Calculated properties

According to r²SCAN+rVV10, a loss peak (mostly the O-H stretch of OH bonded to Ru and Si) in the infrared difference spectrum (after less before, reacting groups only, field normal to the surface, 20 cm-1 line width) of the step O-Ru(C5H5)* + HCOOH → O-Ru(O2CH)* + CpH (earlier: RuCp2 binds at O-H and loses Cp as CpH) on hydroxylated α-cristobalite SiO2(101) (single silanols, 4.9 OH/nm²) (1.6 nm² supercell) (remark: not checked against measurements; the product may have lower forms) has an infrared intensity lost (per cell, as that of one line of the same height) of 5.5 km/mol.